Calculated properties

1. ZrK2TeO6 in Fm-3m, #225: r2SCAN+rVV10 total magnetic moment per atom 0.00 μB per atom
2. CaTe in F-43m: r2SCAN+rVV10 density 3.19 g/cc, E_coh 3.96 eV/atom; vs experiment: CaTe (B1, Fm-3m): density 4.33 g/cm³; CaTe (Fm-3m): cohesive energy 662 kJ/mol (heats of formation)
3. Hf2La2O7 pyrochlore, gap: HSE06, wavelength: 589, thickness: 500: r2SCAN with independent particles and HSE06's gap, at long wavelengths long-wavelength refractive index (IPA) 2.00, static birefringence Δn (IPA) 0.000
4. SnNa4Ge2S6 in C2, #5: Boltzmann equation in r2SCAN wave-like tunneling fraction of the lattice thermal conductivity at 300 K from the Boltzmann transport equation with r2SCAN 33.11 %, lattice thermal conductivity anisotropy ratio κ_max/κ_min at 300 K (BTE, r2SCAN) 1.66, κ_lat along the lowest-conductivity axis (T = 300 K, r²SCAN) 0.619 W/(m·K), r2SCAN BTE mode-averaged phonon linewidth normalized by frequency at 300 K 6.15 %, average κL at 300 K (BTE, r2SCAN) 0.77 W/(m·K)
5. Al3CuAs2Se2 in P-4m2, #115: Boltzmann equation in r2SCAN wave-like tunneling fraction of the lattice thermal conductivity at 300 K from the Boltzmann transport equation with r2SCAN 0.77 %, lattice thermal conductivity anisotropy ratio κ_max/κ_min at 300 K (BTE, r2SCAN) 2.12, lowest directional κL at 300 K (r2SCAN, phonon BTE) 5.92 W/(m·K), r2SCAN BTE mode-averaged phonon linewidth normalized by frequency at 300 K 1.07 %, average lattice thermal conductivity at 300 K (r2SCAN) 10.35 W/(m·K)
6. CdGaSbTe in R3m, temperature: 300, grain: 20: Boltzmann equation in r2SCAN average κL at 300 K (BTE, r2SCAN) 7.57 W/(m·K), lowest directional κL at 300 K (r2SCAN, phonon BTE) 6.42 W/(m·K), lattice thermal conductivity anisotropy ratio κ_max/κ_min at 300 K (BTE, r2SCAN) 1.27, r2SCAN BTE mode-averaged phonon linewidth normalized by frequency at 300 K 1.10 %, wave-like tunneling fraction of the lattice thermal conductivity at 300 K from the Boltzmann transport equation with r2SCAN 0.50 %, average lattice thermal conductivity at 300 K for a grain size of 20 nm (r2SCAN) 2.13 W/(m·K)
7. Zn2LiRbO3 in P4_2/mnm, #136: DFT-r2SCAN bulk modulus 82 GPa
8. TaGdB4 in Pbam, #55, (010) face: DFT-r2SCAN WF 4.23 eV
9. Ge3TeSe2 in P-3m1: optB86b-vdW E_f -0.18 eV/atom
10. CuAu-type InAgS2: strained cells' stresses (r2SCAN) longitudinal modulus M passed to AMSET 80 GPa
11. Sr2Si5N8 in Pmn21: an optimally tuned hybrid (PBE-based) tuned short-range Hartree–Fock exchange fraction 25.7 %, position variance ⟨r²⟩ − ⟨r⟩² of the tuning Wannier function 1.65 Å²
12. LaGe in Cmcm, #63: DFT-PBEsol total magnetic moment per atom 0.00 μB per atom